Computed values

crystal, symmetry, system, functional, remark, result
wurtzite GaN, -, "Fe-on-Ga substitution neighboring a missing Ga atom, overall spin moment 3 μB when the defect charge is +1, 2 μB when it is 0", DD-r2SCAN, the spin is unsure; may be a broken-symmetry spin state, (0/1+) level relative to the valence band maximum 1.04 eV; (0/1+) level's depth below the conduction band minimum 2.65 eV
w-AlN, -, "Al self-interstitial, net magnetization 1 μB (q = 0), 0 μB (q = -1), metastable geometry for q = 0", DFT (r2SCAN), this method missed its lab check, (1-/0) level relative to the valence band maximum 4.46 eV; (1-/0) level's depth below the conduction band minimum 0.45 eV
a vacancy of Se beside a vacancy of Se in the same plane in free-standing monolayer 2H-MoSe2, -, -, dielectric-dependent range-separated hybrid r2SCAN, a charge is only barely stable; such values missed their lab check, (0/1+) level relative to the valence band maximum 0.02 eV; (0/1+) level's depth below the conduction band minimum 2.41 eV; vacuum-referenced (+1/0) charge transition level -5.96 eV
anatase TiO2, I41/amd, "N on O's site, net spin 1 μB at charge +2 and 0 μB at charge +1, in a metastable form at charge +1", DD-r2SCAN, one charge is never the lowest (negative U); it has rearranged away from the named sites, (1+/2+) level relative to the valence band maximum 3.05 eV; (1+/2+) level's depth below the conduction band minimum 0.92 eV
Mo interstitial in a-Ge2As3Se5, -, averaged over the lowest-energy site in each cell, DD-PBE0 on r2SCAN geometries, not checked against measurements; a learned potential made the glass; the guest binds to a flaw of the glass in some cells; charge or spin leaves the guest in some cells; an electronic state is unsure; inside a band, (3+/4+) level relative to the valence band maximum -0.47 eV
InAl7N8, No. 8, "Au-on-In substitution, alloy with an ordered atomic arrangement", r2SCAN with HSE06 band edges, "spin-orbit coupling matters here, and is left out; less sure for a partly filled d or f shell; the host's gap may be too narrow", (0/1+) level relative to the valence band maximum 1.44 eV; (0/1+) level's depth below the conduction band minimum 3.09 eV; (1-/0) level relative to the valence band maximum 2.22 eV; (1-/0) level's depth below the conduction band minimum 2.31 eV; (2-/1-) level relative to the valence band maximum 2.85 eV; (2-/1-) level's depth below the conduction band minimum 1.68 eV
wurtzite ZnO, -, "Ag-on-Zn substitution neighboring a Ga-on-Zn substitution, lowest-energy structure taken separately for each charge", hybrid DFT (HSE06), not checked against measurements, (0/1+) level relative to the valence band maximum 0.79 eV; pressure derivative of the (+1/0) level position above the valence-band maximum 0 meV/GPa; ∂(E_CBM − ε(+1/0))/∂P 16 meV/GPa
HfZrO4, Cmmm, Re on Zr's site, DD-RSH-CAM, "spin-orbit coupling matters here, and is left out; less sure for a partly filled d or f shell", (2+/3+) level relative to the valence band maximum 2.05 eV; (2+/3+) level's depth below the conduction band minimum 4.47 eV; (1+/2+) level relative to the valence band maximum 2.60 eV; (1+/2+) level's depth below the conduction band minimum 3.92 eV; (0/1+) level relative to the valence band maximum 2.91 eV; (0/1+) level's depth below the conduction band minimum 3.61 eV